Sc6Al2CN in Fm-3m by PBE => mean atomic volume 17.7 Å3/atom